Simulation summary

crystal; space group; system; functional; ΔE_sub [eV]
CdAs2; I4122; Pd substituting for As, 1 in 16; r2SCAN; 1.52